MnIrO3 (R-3); r2SCAN (remark: not the ground state); volume: 10.8 Å³/atom
Al2Cu3Ag2 (C2/m, no. 12); HSE12; calculated energy gap: 0.00 eV
PbK2Se2O8 (R-3m, no. 166), ε_biax = -0.8% in the (11-20) plane; r2SCAN; strain energy E_s: 0.507 meV per atom; mean in-plane stress σ_∥ (positive = tensile): -0.671 GPa
Ni3CoCr (Cm, no. 8); r2SCAN (remark: doubtful: the cells may be in different spin or electronic states, so their differences needn't come from the stated change); heat of formation: 0.11 eV/atom
Zn3MgSe2Te2 (P3m1, no. 156), P = 8 GPa; PET-OMat-S+D3(BJ) (machine-learned potential); volume: 23.4 Å³/atom
Ge2BiInSe5 (Cm); r2SCAN; electron effective mass m*: 0.93 m0
CaLiSb (I4/mmm); HSE06; heat of formation: -0.89 eV/atom
In7P5Sb2 (R3m); PET-OMat-S (machine-learned potential) (remark: without LO-TO splitting); highest Γ-point phonon frequency: 302 cm⁻¹
bismuth dioxide (C2/c, no. 15); HISS; calculated energy gap: 3.23 eV [measured: optical gap = 2.0 eV (monoclinic, powder, UV-Vis diffuse reflectance)]
BaMg2Cu (R3m), on the lattice of BaMg2Au; LDA; density of states within about 0.2 eV of the Fermi energy: 0.679 states/eV per atom; average Fermi velocity: 4.939 10⁵ m/s
Al2AgLi (P4/mmm, no. 123); v2-sregTM; density of states within about 0.2 eV of the Fermi energy: 0.294 states/eV per atom; average Fermi velocity: 7.405 10⁵ m/s
PbMgCa (Pnma, no. 62); LDA; volume: 26.0 Å³/atom
Al2In2P3As (P-4m2, no. 115); HSE06; calculated min. direct gap: 1.966 eV
AuPtCa2P2 (P-6m2, no. 187), +4.5% biaxial strain parallel to (001), zero out-of-plane strain; HISS+SOC; calculated energy gap: 0.00 eV
InAuSb2 (Pmm2), on the lattice of InGaSb2; PBEsol (remark: doubtful: the cells may differ in a second way, such as a distortion that only some of them made, so their differences needn't come from the stated change); density of states within about 0.2 eV of the Fermi energy: 0.441 states/eV per atom; average Fermi velocity: 9.385 10⁵ m/s
WNb5 (Cmmm, no. 65); PET-OMat-S (machine-learned potential); volume: 17.9 Å³/atom
stibnite (antimony trisulfide) (Pnma, no. 62); r²SCAN+D3(BJ); min. optical phonon freq. at Γ (imag. as negative): 23.89 cm⁻¹
InCu6Cd (P-6m2, no. 187); HSE06 (remark: without LO-TO splitting); highest Γ-point phonon frequency: 204 cm⁻¹
Sn3SrO4 (P-62c, no. 190); PBEsol; electron effective mass m*: 0.67 m0
Al5Cu (Pmmm, no. 47), keeping the AgAl5 lattice; HSE06; density of states within about 0.2 eV of the Fermi energy: 0.296 states/eV per atom
BiYK2S4 (P2/m, no. 10), under uniaxial strain of +0.75% in the [100] direction; PBEsol; calculated energy gap: 2.13 eV
Ba2SbZnN (P4/mmm, no. 123); MS0; volume: 28.6 Å³/atom
Mg3Y4Al (P4/mmm); HISS; volume: 26.6 Å³/atom
NiAs-type SnCu (P63/mmc), -1% biaxial strain in the (0001) plane; r2SCAN (remark: without LO-TO splitting); highest Γ-point phonon frequency: 224 cm⁻¹
Cd2ZnBeSeTe3 (Amm2, no. 38); PBEsol+U; volume: 27.6 Å³/atom
Pb3SiGe4 (Amm2, no. 38); LAK (remark: doubtful: it includes the strain energy of another functional's geometry); heat of formation: 0.29 eV/atom
TiGeO4 (Cmmm, no. 65), P = 5 GPa; PBEsol; volume: 9.7 Å³/atom
AlCa3N3 (P4/mmm, no. 123), under uniaxial strain of -1% in the [001] direction; LDA; density of states within about 0.2 eV of the Fermi energy: 0.267 states/eV per atom
Al4CuSi (I4_1/amd, no. 141); HSE06; density of states within about 0.4 eV of the Fermi energy: 0.261 states/eV per atom
Ca2BaSb2 (P-3m1, no. 164); PET-MAD-S 1.6+D3(BJ) (machine-learned potential); volume: 38.2 Å³/atom
SrBa2S3 (Immm, no. 71); PBEsol; hole effective mass (harmonic mean over directions): 0.543 m0; arithmetic mean of the Voigt and Reuss shear moduli: 28.02 GPa; Hill-averaged Young's modulus: 70.41 GPa; isotropic Poisson ratio (VRH): 0.256; polycrystalline longitudinal sound velocity: 4.500 km s⁻¹
ZnCd5SSe5 (R3, no. 146); PET-MAD-S 1.6 (machine-learned potential); bulk modulus B: 52 GPa